r²SCAN predicts that Zn3O (space group Pmc21) has a heat of formation of -0.76 eV atom⁻¹.
HSE predicts that potassium monoxide (space group No. 194) has a computed minimum direct band gap of 3.70 eV.